First-principles data

When the cleavage of the W–O bond by NH$_{3}$ in water for the WO$_{2}$(OH)-OWO$_{2}$OH cluster model of WO$_{3}$ (3 additional explicit water molecules, 1 M etchant, pathway in which the metal first binds the incoming group) is calculated with ωB97M-V/SMD//B3LYP-D4 (remark: this method missed its lab check; the metal has fewer neighbors than in many solids, so may react far more easily than its film; the metal may hold too few waters; ωB97M-V's barriers on metals are below measured ones; forms with a further bridge, which can be much lower, were left out), the gas-phase electronic part of the Gibbs energy barrier at 25 °C is 3.6 kJ/mol, the continuum solvation part of the Gibbs energy barrier at 25 °C is 77.6 kJ/mol, the zero-point part of the Gibbs energy barrier at 25 °C is -9.8 kJ/mol, the thermal enthalpy part of the Gibbs energy barrier at 25 °C is 1.0 kJ/mol and the entropic (-TΔS) part of the Gibbs energy barrier at 25 °C is -2.8 kJ/mol. We ran ωB97M-V/SMD//B3LYP-D4 on the aqueous cleavage of the Ge-Sn bond of GeF3-SnH3 (a cluster model of GeSn) by OH⁻ (3 further explicit waters, etchant at 1 mol/L, associative path) (remark: this method missed its lab check) and found that its gas-phase electronic part of the Gibbs energy barrier at 25 °C is 100.8 kJ/mol, its continuum solvation part of the Gibbs energy barrier at 25 °C is 3.3 kJ/mol, its zero-point part of the Gibbs energy barrier at 25 °C is -5.1 kJ/mol, its thermal enthalpy part of the Gibbs energy barrier at 25 °C is -4.8 kJ/mol and its entropic (-TΔS) part of the Gibbs energy barrier at 25 °C is 9.7 kJ/mol. We ran ωB97M-V/SMD//B3LYP-D4 on the cleavage of the Ge–O bond by HCl in water for the Ge(OH)$_{3}$-OGe(OH)$_{3}$ cluster model of GeO$_{2}$ (3 extra explicit H2O, [preassociated etchant] = 1 M, associative mechanism) (remark: this method missed its lab check) and found that its gas-phase electronic part of the Gibbs energy barrier at 25 °C is -142.1 kJ/mol, its continuum solvation part of the Gibbs energy barrier at 25 °C is 87.4 kJ/mol, its zero-point part of the Gibbs energy barrier at 25 °C is 16.3 kJ/mol, its thermal enthalpy part of the Gibbs energy barrier at 25 °C is -1.9 kJ/mol and its entropic (-TΔS) part of the Gibbs energy barrier at 25 °C is 60.9 kJ/mol. We ran ωB97M-V/SMD//B3LYP-D4 on the Si(GeH$_{3}$)$_{2}$(SiH$_{3}$)-H + CH3CO3H reaction in water (Si-H bond oxidation, SiGe cluster model) (3 extra explicit waters, c(etchant) = 1 mol/L, oxidation in one step) (remark: this method missed its lab check; B3LYP-D4 and ωB97M-V disagree, so the saddle may be misplaced; probably too high, as this functional overestimates saddles with a long O-O bond) and found that its gas-phase electronic part of the Gibbs energy barrier at 25 °C is 111.9 kJ/mol, its continuum solvation part of the Gibbs energy barrier at 25 °C is -20.4 kJ/mol, its zero-point part of the Gibbs energy barrier at 25 °C is -3.9 kJ/mol, its thermal enthalpy part of the Gibbs energy barrier at 25 °C is 2.3 kJ/mol and its entropic (-TΔS) part of the Gibbs energy barrier at 25 °C is 50.0 kJ/mol. When the oxidation of the Ge–Si bond in the SiGe cluster model Ge(SiH$_{3}$)(OH)$_{2}$-SiH$_{3}$ by Cl$_{2}$ in aqueous solution (3 extra explicit waters, c(etchant) = 1 mol/L, oxidation in one step) is calculated with ωB97M-V/SMD//B3LYP-D4 (remark: this method missed its lab check; ωB97M-V's barriers for Ge and SiGe are far above those from measured etch rates), the gas-phase electronic part of the Gibbs energy barrier at 25 °C is -3.1 kJ/mol, the continuum solvation part of the Gibbs energy barrier at 25 °C is 25.6 kJ/mol, the zero-point part of the Gibbs energy barrier at 25 °C is 6.4 kJ/mol, the thermal enthalpy part of the Gibbs energy barrier at 25 °C is -0.2 kJ/mol and the entropic (-TΔS) part of the Gibbs energy barrier at 25 °C is 52.3 kJ/mol. We ran ωB97M-V/SMD//B3LYP-D4 on the aqueous oxidation of the Si-Si bond of SiF3-Si(SiH3)3 (a cluster model of silicon) by H2O2 (3 further explicit waters, etchant at 1 mol/L, multistep oxidation) (remark: this method missed its lab check) and found that its gas-phase electronic part of the Gibbs energy barrier at 25 °C is -29.6 kJ/mol, its continuum solvation part of the Gibbs energy barrier at 25 °C is 27.7 kJ/mol, its zero-point part of the Gibbs energy barrier at 25 °C is 1.6 kJ/mol, its thermal enthalpy part of the Gibbs energy barrier at 25 °C is -2.0 kJ/mol and its entropic (-TΔS) part of the Gibbs energy barrier at 25 °C is 58.2 kJ/mol. When the aqueous cleavage of the Ge-S bond of Ge(OH)3-SGeH3 (a cluster model of sulfur-passivated germanium) by HF with H3O⁺ (3 extra explicit H2O, [preassociated etchant] = 1 M, associative mechanism) is calculated with ωB97M-V/SMD//B3LYP-D4 (remark: this method missed its lab check), the gas-phase electronic part of the Gibbs energy barrier at 25 °C is -44.9 kJ/mol, the continuum solvation part of the Gibbs energy barrier at 25 °C is 43.7 kJ/mol, the zero-point part of the Gibbs energy barrier at 25 °C is 9.8 kJ/mol, the thermal enthalpy part of the Gibbs energy barrier at 25 °C is -2.9 kJ/mol and the entropic (-TΔS) part of the Gibbs energy barrier at 25 °C is 63.6 kJ/mol. When the aqueous cleavage of the Si-N bond of Si(NH2)3-N(SiH3)2 (a cluster model of silicon nitride) by NH2OH (by its O) (associative pathway, 3 additional explicit waters, etchant concentration 1 mol/L) is calculated with ωB97M-V/SMD//B3LYP-D4 (remark: this method missed its lab check; ωB97M-V's Si-N barriers are far below those from measured etch rates), the gas-phase electronic part of the Gibbs energy barrier at 25 °C is 28.1 kJ/mol, the continuum solvation part of the Gibbs energy barrier at 25 °C is -14.6 kJ/mol, the zero-point part of the Gibbs energy barrier at 25 °C is 4.9 kJ/mol, the thermal enthalpy part of the Gibbs energy barrier at 25 °C is -0.3 kJ/mol and the entropic (-TΔS) part of the Gibbs energy barrier at 25 °C is 53.5 kJ/mol. When the aqueous cleavage of the Ge-Ge bond of Ge(GeH3)3-GeH3 (a cluster model of germanium) by HF (3 further explicit waters, etchant at 1 mol/L, direct path with no adduct) is calculated with ωB97M-V/SMD//B3LYP-D4 (remark: this method missed its lab check; ωB97M-V's barriers for Ge and SiGe are far above those from measured etch rates), the gas-phase electronic part of the Gibbs energy barrier at 25 °C is 161.9 kJ/mol, the continuum solvation part of the Gibbs energy barrier at 25 °C is -32.8 kJ/mol, the zero-point part of the Gibbs energy barrier at 25 °C is -6.1 kJ/mol, the thermal enthalpy part of the Gibbs energy barrier at 25 °C is 1.3 kJ/mol and the entropic (-TΔS) part of the Gibbs energy barrier at 25 °C is 50.9 kJ/mol. When Si–C bond cleavage by aqueous OH⁻ in the low-k organosilicate cluster model SiF$_{3}$-CH$_{3}$ (associative pathway, 3 additional explicit waters, etchant concentration 1 mol/L) is calculated with ωB97M-V/SMD//B3LYP-D4 (remark: this method missed its lab check), the gas-phase electronic part of the Gibbs energy barrier at 25 °C is 172.5 kJ/mol, the continuum solvation part of the Gibbs energy barrier at 25 °C is -28.6 kJ/mol, the zero-point part of the Gibbs energy barrier at 25 °C is -10.3 kJ/mol, the thermal enthalpy part of the Gibbs energy barrier at 25 °C is -4.6 kJ/mol and the entropic (-TΔS) part of the Gibbs energy barrier at 25 °C is 11.0 kJ/mol. We ran ωB97M-V/SMD//B3LYP-D4 on the aqueous cleavage of the Si-Si bond of Si(SiH3)F2-SiH3 (a cluster model of silicon) by H2F3⁻ (3 further explicit waters, etchant at 1 mol/L, associative path) (remark: this method missed its lab check; rough, as its top isn't a saddle) and found that its gas-phase electronic part of the Gibbs energy barrier at 25 °C is 87.7 kJ/mol, its continuum solvation part of the Gibbs energy barrier at 25 °C is -15.1 kJ/mol, its zero-point part of the Gibbs energy barrier at 25 °C is -7.1 kJ/mol, its thermal enthalpy part of the Gibbs energy barrier at 25 °C is 0.6 kJ/mol and its entropic (-TΔS) part of the Gibbs energy barrier at 25 °C is -0.5 kJ/mol. We ran ωB97M-V/SMD//B3LYP-D4 on the oxidation of the Si-Si bond in the silicon cluster model Si(SiH$_{3}$)(OH)$_{2}$-SiH$_{3}$ by aqueous H$_{2}$O$_{2}$/HF (microsolvated by 3 additional waters, 1 M etchant with its components preassociated, oxidation via a stepwise route) (remark: this method missed its lab check) and found that its gas-phase electronic part of the Gibbs energy barrier at 25 °C is 19.5 kJ/mol, its continuum solvation part of the Gibbs energy barrier at 25 °C is 15.2 kJ/mol, its zero-point part of the Gibbs energy barrier at 25 °C is -0.4 kJ/mol, its thermal enthalpy part of the Gibbs energy barrier at 25 °C is -1.7 kJ/mol and its entropic (-TΔS) part of the Gibbs energy barrier at 25 °C is 56.8 kJ/mol. We ran ωB97M-V/SMD//B3LYP-D4 on aq. HO$_{2}$⁻ oxidation of GeH$_{2}$(SiH$_{3}$)-SiH$_{3}$ (Ge-Si bond, cluster model for SiGe) (microsolvated by 6 additional H2O, c(etchant) = 1 mol/L, oxidation in multiple steps) (remark: this method missed its lab check; ωB97M-V's barriers for Ge and SiGe are far above those from measured etch rates) and found that its gas-phase electronic part of the Gibbs energy barrier at 25 °C is -76.3 kJ/mol, its continuum solvation part of the Gibbs energy barrier at 25 °C is 76.1 kJ/mol, its zero-point part of the Gibbs energy barrier at 25 °C is 4.5 kJ/mol, its thermal enthalpy part of the Gibbs energy barrier at 25 °C is 3.1 kJ/mol and its entropic (-TΔS) part of the Gibbs energy barrier at 25 °C is 44.9 kJ/mol. When Ge-F cleavage by OH⁻(aq) in Ge(OH)$_{3}$-F (associative pathway, 3 additional explicit waters, etchant concentration 1 mol/L) is calculated with ωB97M-V/SMD//B3LYP-D4 (remark: this method missed its lab check), the gas-phase electronic part of the Gibbs energy barrier at 25 °C is 15.9 kJ/mol, the continuum solvation part of the Gibbs energy barrier at 25 °C is 12.3 kJ/mol, the zero-point part of the Gibbs energy barrier at 25 °C is -6.8 kJ/mol, the thermal enthalpy part of the Gibbs energy barrier at 25 °C is -3.2 kJ/mol and the entropic (-TΔS) part of the Gibbs energy barrier at 25 °C is 7.4 kJ/mol. We ran ωB97M-V/SMD//B3LYP-D4 on the aqueous cleavage of the Si-N bond of Si(OH)3-NH2 (a cluster model of silicon nitride) by F⁻ (2 further explicit waters, etchant at 1 mol/L, associative path) (remark: this method missed its lab check; ωB97M-V's Si-N barriers are far below those from measured etch rates) and found that its gas-phase electronic part of the Gibbs energy barrier at 25 °C is -116.5 kJ/mol, its continuum solvation part of the Gibbs energy barrier at 25 °C is 83.2 kJ/mol, its zero-point part of the Gibbs energy barrier at 25 °C is 14.4 kJ/mol, its thermal enthalpy part of the Gibbs energy barrier at 25 °C is -3.6 kJ/mol and its entropic (-TΔS) part of the Gibbs energy barrier at 25 °C is 56.4 kJ/mol. When the SiF$_{2}$-Si + H$_{2}$O$_{2}$ reaction (aqueous Si-Si oxidation, Si(100) modeled as an edge of the H-terminated Si10 cage) (microsolvated by 3 additional H2O, c(etchant) = 1 mol/L, oxidation in multiple steps) is calculated with ωB97M-V/SMD//B3LYP-D4 (remark: this method missed its lab check), the gas-phase electronic part of the Gibbs energy barrier at 25 °C is -28.9 kJ/mol, the continuum solvation part of the Gibbs energy barrier at 25 °C is 27.9 kJ/mol, the zero-point part of the Gibbs energy barrier at 25 °C is 1.6 kJ/mol, the thermal enthalpy part of the Gibbs energy barrier at 25 °C is -1.6 kJ/mol and the entropic (-TΔS) part of the Gibbs energy barrier at 25 °C is 58.6 kJ/mol.